Simulation summary

Task: estimate the r²SCAN result for the Ni2HfSi2(100) surface in I4/mmm (d_slab = 7.4 Å).
Answer: near-Fermi-level density of states (DOS, window half-width ≈ 0.2 eV) 0.769 states/eV per atom

Q: What does r²SCAN give for a (100) thin film of Al2Zn2Ca (roughly 8 Å in thickness, outermost Al sites occupied by Si) (remark: doubtful)?
A: The near-Fermi-level density of states (DOS, window half-width ≈ 0.2 eV) is 0.314 states/eV per atom.

Task: estimate the vdW-DF-C09 result for the (001) surface of Nb2B3 in Cmcm (6.2 Å film).
Answer: near-Fermi-level density of states (DOS, window half-width ≈ 0.2 eV) 0.386 states/eV per atom

Task: estimate the HSE result for the (100) surface of CaZn3Al in I4mm (10.4 Å film).
Answer: near-Fermi-level density of states (DOS, window half-width ≈ 0.2 eV) 0.396 states/eV per atom

Task: estimate the GGA-PBEsol result for the SnCu2Te3(010) surface in Imm2 (d_slab = 6.4 Å).
Answer: near-Fermi-level density of states (DOS, window half-width ≈ 0.2 eV) 0.146 states/eV per atom

Q: What does r2SCAN+SOC give for the Pt2ZrHfLa2(001) surface in Ibam (d_slab = 7.0 Å)?
A: The near-Fermi-level density of states (DOS, window half-width ≈ 0.2 eV) is 1.177 states/eV per atom.

Q: What does HSE give for the AlAg2Au5(100) surface in Pbam (d_slab = 8.4 Å)?
A: The near-Fermi-level density of states (DOS, window half-width ≈ 0.2 eV) is 0.275 states/eV per atom.

Task: estimate the HSE result for the NbHfN2(100) surface in Pbcm (d_slab = 12.2 Å).
Answer: near-Fermi-level density of states (DOS, window half-width ≈ 0.2 eV) 0.337 states/eV per atom